Crystal & Symmetry & Method & Magnetic moment [μB/atom] \\
\hline
TaCrGaC & P-3m1 & DFT-r2SCAN & 0.00 \\
Co1 Ni1 Se4 & P2/m, monoclinic & r²SCAN+rVV10 & 0.00 \\
Ba3 La1 O9 Pu2 & C2/m, monoclinic & DFT-r2SCAN & 0.00 \\
Al4 Ni1 O8 Zn1 & R3m, rhombohedral & r²SCAN+U & 0.00 \\